With LDA, we obtain for Sc-doped anatase TiO₂ with 2 Sc substituting for Ti and 1 oxygen vacancy per 16 formula units (lowest arrangement found, stress-free, space group Pm, the ideal anatase cell's axes a ≤ b, single domain at 0 K and fixed strain) (remark: the same calculation in r2SCAN+rVV10 missed its lab check) a permittivity between fields of ±1 MV/cm (along b) of 46.5, a polarization induced by 1 MV/cm (along b, in the stiffer sense) of 4.01 μC/cm², an energy density stored at 1 MV/cm (along b, in the stiffer sense) of 1.99 J/cm³, a polarization induced by 1 MV/cm (along b, in the softer sense) of 4.05 μC/cm² and an energy density stored at 1 MV/cm (along b, in the softer sense) of 2.00 J/cm³.